At the r2SCAN+D3(BJ) level, As4SeO [Pc] (at 4 GPa) shows a D(E) averaged from about 0.4 eV below to about 0.4 eV above E_F of 0.287 states/eV per atom.